Simulation summary

PBEsol predicts that TiV$_{5}$W$_{2}$ intermetallic in I4/mmm has a theoretical band gap E$_{g}$ of 0.00 eV.